Simulation summary

Cs$_{2}$SiSeS$_{2}$ [C2/m] by r²SCAN+rVV10 => electric field gradient V$_{zz}$ at Si -3.29 ×10²¹ V/m², η of the EFG at Si 0.77, electric field gradient V$_{zz}$ at Se 28.7 ×10²¹ V/m², η of the EFG at Se 0.18